Simulation summary

| Crystal | System | Method | Remark | Result |
|---|---|---|---|---|
| H_i near the interfaces of Hf₀.₅Zr₀.₅O₂ with a SiO₂ interlayer on Si(001) | 2.0 Å into the amorphous Hf0.5Zr0.5O2 from interface 3, the second interface of SiO2 with Hf0.5Zr0.5O2, bonded to 1 O at charge +1, bonded to 1 Hf + 1 Zr at charge -1 | HSE06 | one site in one model; its depth differs with its charge; this method missed its lab check; includes rebonding | mass-weighted displacement ΔQ between the charge states (+1/-1) 11.0 amu^½ Å |
| a-HfO₂ with an OH site density of 6.7 sites/nm² | reaction O-H* + HfI4 → O-HfI3* + HI at a full inhibitor layer of (dimethylamino)trimethylsilane (bound by SiMe3(NMe2) + H* → SiC3H9* + C2H7N; 2.5 per nm²), less one molecule per cell,, 1.19 nm² supercell, gas pressure 10 Pa | transition-state theory on ωB97M-V//r2SCAN+rVV10 | not checked against measurements; a higher saddle may lie on the way; a lower path may exist; from a constrained structure, not a true saddle; one patch of a glass that a learned potential made; the rate leaves out the wait in a deeper state, so may be far too fast; the top may be a constrained point on the way into the layer; with estimated vibrations | log10 of the net rate per site in s⁻¹, ignoring competing reactions (150 °C) -1.0; log10 of the net rate per site in s⁻¹, ignoring competing reactions (250 °C) 1.8; log10 of the net rate per site in s⁻¹, ignoring competing reactions (350 °C) 2.8 |